{"compound": "In-Zn-O in the amorphous phase (In:Zn at. ratio 5:1)", "system": "In atom (bonded to 6 O; 3.81 Å from the defect) at interstitial H (charge -1; as H on metal; nearest metals In at 1.9 Å, In at 1.9 Å, In at 3.1 Å, In at 3.3 Å and Zn at 3.4 Å)", "method": "LAK on r2SCAN geometries", "remark": "such values missed their lab check, which had only other elements; a learned potential made the glass; usually not the lowest form at this charge", "quadrupole coupling C_Q of ¹¹⁵In [MHz]": 216}
{"compound": "SiC", "space_group": "P63mc", "system": "N_i at the 30° C-core Shockley partial in the basal plane, 4H polytype, Burgers vector 1/3⟨1-100⟩, line along ⟨11-20⟩, glide plane (0001), core structure: glide set, with its core atoms paired along the line, one defect per 12.3 Å of line", "method": "HSE06 on r2SCAN geometries", "remark": "the same calculation in r2SCAN missed its lab check in Si; the core shifts or is rebuilt, so it depends on the defects' spacing", "binding energy to the dislocation (positive if they attract, Fermi level 0.46 eV above the valence band) [eV]": 3.50, "binding energy to the dislocation (positive if they attract, Fermi level 2.39 eV above the valence band) [eV]": 3.27}
{"compound": "non-crystalline SiOₓ of composition x = 1.5 (Si44O66 cell)", "system": "reaction Si-O + HCl → Si-Cl + H-O of one molecule with one Si-O bond, one reaction site chosen for its low-lying saddle point, scissile bond 1.66 Å, target Si with a first shell of 3 O and 1 Si, leaving O shared by 2 Si at an angle of 121°", "method": "r2SCAN+rVV10", "remark": "barely checked against measurements; the glass is a bond-switching model; probably about 0.2 eV too low, to judge by coupled cluster on molecules; a higher saddle may lie on the way", "transition-state energy (relative to the free gas and the empty glass) [eV]": 0.43, "activation barrier (from the molecule's lowest state beside the bond) [eV]": 0.53}
{"compound": "cubic Sc2O3", "space_group": "Ia-3", "system": "nickel at the scandium position (Ni(Sc)), substitutional site 8a, coordination number 6 with O ligands, mean bond length at the site 2.12 Å", "method": "hybrid DFT (HSE06)", "remark": "this method missed its lab check on levels", "emission width at 300 K (electron capture at charge 0) [eV]": 0.77}
{"compound": "HfO2:Sn (Pca2₁, Sn on 6.25% of cation sites)", "system": "Hf30Sn2O64 SQS (one configuration), (111) film strained biaxially by -2%, collective polarization reversal, anions crossing the cation planes, Pbcm-mediated", "method": "r2SCAN+rVV10", "volume per cation site (at the transition state) [Å³]": 31.81, "calculated band gap (at the transition state) [eV]": 4.63}
{"compound": "MgZnO2", "space_group": "Pmc21", "system": "iron at the magnesium position (Fe(Mg)), chemically ordered alloy", "method": "DD-RSH-CAM", "remark": "less sure for a partly filled d or f shell; the host's gap may be too wide; this method missed its lab check", "transition level above valence band (+1/0) [eV]": 4.65, "transition level below conduction band (+1/0) [eV]": 1.08}
{"compound": "zinc blende GeSi", "system": "nitrogen interstitial (N(i)), ordered approximant, net defect charge +1 e, 1×10²⁶ defects/m³, e-ph scattering omitted", "method": "r2SCAN + T-matrix and Boltzmann transport", "remark": "this method missed its lab check on dopants that give free carriers; rough, as its electronic state depends on the k-points; the real, disordered material conducts heat much less well", "lattice thermal conductivity at 300 K (free paths limited by boundaries to 20 nm) [W/(m K)]": 7.77, "lattice thermal conductivity at 300 K (free paths limited by boundaries to 100 nm) [W/(m K)]": 15.5, "lattice thermal conductivity at 300 K (free paths limited by boundaries to 1000 nm) [W/(m K)]": 24.7}
{"compound": "clean m-HfO2(001)", "system": "C atom (bonded to H and 2 C, and to Hf of the surface; one of 2 alike) of intact adsorbed Ru(EtCp)2, θ = 0.95 nm⁻²", "method": "r2SCAN on r2SCAN+rVV10 geometries", "remark": "the surface is metastable, as it has a lower form; partly dissociated, with a bond stretched by over 18%; a bond of the surface opens", "Bader charge of C (ground state) [e]": -0.19, "Bader charge of C (with the core hole, counting its charge) [e]": -1.26, "adsorbate's gain of Bader electrons with the core hole (which overstates the charge transfer)": 0.20, "range of the initial-state C 1s shifts over the like atoms (highest less lowest) [eV]": 0.12}
{"compound": "gaseous imidazole", "method": "binary-encounter-Bethe (BEB) theory on G0W0 levels//ωB97X-D3(BJ)", "remark": "not checked against measurements", "electron energy at the peak of the ionization cross section [eV]": 77}
{"compound": "m-ZrO2", "system": "tantalum–oxygen defect pair (Ta(Zr)–O(i)), charge 0, spin 1/2, about C1 symmetry, nucleus: Ta with 7 O at 1.94 to 2.31 Å, part of the defect, 3.73 Å from the atom with the most spin", "method": "DD-PBE0 on HSE06 geometries", "remark": "transition-metal guests' couplings missed their lab check; this charge is never the stable one; the PAW potential made test molecules' isotropic parts too large; the isotropic part lacks core polarization", "isotropic ¹⁸¹Ta hyperfine coupling a [MHz]": -0.60}
{"compound": "monoclinic (P21/c) HfO2 with Ce on 12.5% of the cation sites", "system": "clamped to the polar phase's (001) plane at -2% biaxial strain, in its own lowest orientation, one quasi-random Hf28Ce4O64 cell", "method": "r2SCAN+rVV10", "remark": "the monoclinic phase is strongly distorted", "mean Born effective charge of Ce [e]": 5.42, "mean Born effective charge of Hf [e]": 5.23, "mean Born effective charge of O [e]": -2.63}
{"compound": "α-cristobalite SiO2(101) with 4.9 single silanols per nm²", "system": "C atom (in C8H17CoN2; bonded to 2 N and C) of the adsorbed product of the step O-H* + Co(iPr-amd)2 → O-Co(iPr-amd)* + HiPr-amd (iPr-amd = N,N'-diisopropylacetamidinato), coverage 0.61 per nm²", "method": "PBEsol ΔSCF on r2SCAN+rVV10 geometries", "remark": "its lab check passed, but had no case like this; the product may have lower forms; less sure, as electrons probably drifted into a level that the hole pulls down", "core-level C 1s binding energy (from the vacuum level of the adsorbate-free surface, calibrated to one measured line) [eV]": 291.91}
{"compound": "amorphous Ga-Zn oxide (Ga:Zn = 1:5)", "system": "O atom (bonded to 4 Zn; 3.57 Å from the defect) at an O vacancy (charge +2; the missing O was bonded to 2 Ga and 1 Zn; nearest metals Ga at 2.1 Å, Zn at 2.6 Å, Zn at 3.0 Å, Ga at 3.3 Å and Zn at 3.4 Å)", "method": "DFT (r2SCAN)", "remark": "such values missed their lab check; a learned potential made the glass", "quadrupole coupling C_Q of ¹⁷O [MHz]": -1.42, "field-gradient asymmetry η": 0.22}
{"compound": "NHMe2/Cu(110) (bare surface)", "system": "molecular adsorbate, areal density 0.93 nm⁻²", "method": "r2SCAN+rVV10", "shortest bond from adsorbate N to surface Cu [Å]": 2.05, "largest change in C-N bond length on adsorption [Å]": 0.020}
{"compound": "diffusion of the pair of substitutional F and a vacancy on N sites in bulk WC-type TaN", "method": "DFT (r2SCAN)", "remark": "not checked against measurements", "migration barrier [eV]": 3.91}
{"compound": "amorphous multicomponent oxide with In, Ga and Zn cations in a mole ratio of 2:3:1", "system": "In atom (bonded to 5 O at 2.08 to 2.27 Å), undefected host, quenched structure no. 7", "method": "r2SCAN with semicore states", "remark": "such values missed their lab check, which had only other elements; a learned potential made the glass", "quadrupole coupling C_Q of ¹¹⁵In [MHz]": 353}
{"compound": "Al on Si's site near the interface of SiO2 on Si0.75Ge0.25(001) strained to Si", "system": "1.3 Å into the amorphous SiO2 from interface 1, at a site bonded to 4 O", "method": "TASK", "remark": "one site in one model; shallow levels aren't counted", "stable charge across the gap of Si0.75Ge0.25 [e]": -1}
{"compound": "HfZrO4", "space_group": "Pc", "system": "gallium–titanium defect pair (Ga(Hf)–Ti(Hf)), atomically ordered alloy, global-minimum geometry for each charge state q", "method": "DD-r2SCAN", "remark": "the pair may not be bound; the supercell may bias an open shell's anisotropy; not checked against measurements", "slope of the formation energy with tensile biaxial strain in the (001) plane (charge -2, Fermi level at the valence band top) [meV/%]": 11, "slope of the formation energy with tensile strain under uniaxial stress along [100] (charge -2, Fermi level at the valence band top) [meV/%]": 19}
{"compound": "Ga-Zn-O in the amorphous phase (Ga:Zn at. ratio 1:2)", "system": "O atom (bonded to 1 Ga and 2 Zn; 2.74 Å from the defect) at an O vacancy (charge +2; the missing O was bonded to 1 Ga and 2 Zn; nearest metals Zn at 2.4 Å, Ga at 2.4 Å, Zn at 3.0 Å, Zn at 3.2 Å and Zn at 3.5 Å)", "method": "DFT (r2SCAN)", "remark": "such values missed their lab check; a learned potential made the glass", "quadrupole coupling C_Q of ¹⁷O [MHz]": 5.55, "field-gradient asymmetry η": 0.19}
{"compound": "clean (0001)-oriented α-Al2O3 surface", "system": "Si atom (bonded to 2 H and 2 N, and to O of the surface) of intact adsorbed SiH2(NMe2)2, θ = 0.73 nm⁻²", "method": "r2SCAN on r2SCAN+rVV10 geometries", "remark": "partly dissociated, with a bond stretched by over 18%; a bond of the surface opens", "Bader charge of Si (ground state) [e]": 2.85, "Bader charge of Si (with the core hole, counting its charge) [e]": 2.29, "adsorbate's gain of Bader electrons with the core hole (which overstates the charge transfer)": 0.27}
{"compound": "clean (111) surface of aluminum", "system": "band of the antisymmetric Al-O stretch of O bonded to three Al (the lower in wavenumber of 2 such; one mode per cell) at the reacting site after the step MoO2Cl2 → MoOCl2* + O*, in-plane cell area of 1.1 nm²", "method": "DFT (PBEsol)", "remark": "such values missed their lab check in r2SCAN+rVV10; the product may have lower forms", "harmonic wavenumber [cm-1]": 526}
{"compound": "gaseous c-C2H4O", "system": "name: ethylene oxide", "method": "G0W0@ωB97X-D3(BJ)//ωB97X-D3(BJ)", "binding energy of occupied level 1 (counted from the highest, with levels of like energy grouped) [eV]": 10.9, "binding energy of occupied level 2 (counted from the highest, with levels of like energy grouped) [eV]": 11.9, "binding energy of occupied level 3 (counted from the highest, with levels of like energy grouped) [eV]": 14.2, "binding energy of occupied level 4 (counted from the highest, with levels of like energy grouped) [eV]": 14.3, "binding energy of occupied level 5 (counted from the highest, with levels of like energy grouped) [eV]": 16.8, "binding energy of occupied level 6 (counted from the highest, with levels of like energy grouped) [eV]": 17.8}
{"compound": "Mg3CdTe4", "space_group": "P-43m", "system": "iron at the magnesium position (Fe(Mg)), chemically ordered alloy", "method": "hybrid DFT (HSE06)", "remark": "spin-orbit coupling matters here, and is left out; less sure for a partly filled d or f shell; the host's gap may be too narrow; this method missed its lab check", "transition level above valence band (+1/0) [eV]": 0.27, "transition level below conduction band (+1/0) [eV]": 2.49, "transition level above valence band (0/-1) [eV]": 2.54, "transition level below conduction band (0/-1) [eV]": 0.21}
{"compound": "reactant complex of the gas-phase ligand exchange TiHCpCl2 + AlH3 → TiH2CpCl + AlH2Cl", "system": "singlet spin state", "method": "PW6B95-D3(BJ)//ωB97X-D3(BJ)", "remark": "not checked against measurements", "enthalpy at 298 K relative to the separated reactants [kJ/mol]": -120.3}